Computed values

the transition state of the gas-phase silylation NbBr5 + SiHCl3 → Nb(SiCl3)Br4 + HBr (singlet path) was studied in ωB97X-D3(BJ), where its length of the developing hydrogen–bromine bond equals 1.56 Å and its Mayer bond order of the forming H-Br bond equals 0.57.
the reactant complex of the gas-phase protolysis BBr3 + (CH3)3CNH2 → BBr2NHC(CH3)3 + HBr (singlet) was studied in ωB97X-D3(BJ), where its r_H–Br (bond formed during the reaction) equals 2.67 Å and its H-Br Mayer bond order (bond formed by the reaction) equals 0.02.
Within ωB97X-D3(BJ), the TS of the protolysis TaBr5(g) + CH3CH2OH(g) → Ta(CH3CH2O)Br4(g) + HBr(g) (reaction path with spin multiplicity 1) is found to have a length of the developing hydrogen–bromine bond of 1.55 Å and a Mayer bond order of the forming H-Br bond of 0.71.